Calculated properties

According to r2SCAN, a (010)-oriented surface of orthorhombic LiFe2Ir4Ga (#25) has a γ_surf of 1.4 J m-2.
At the r2SCAN level, a (1-10)-oriented surface of triclinic Mg13Cd7Zn14SnSe35 (#1) shows a γ_surf of 0.5 J m-2.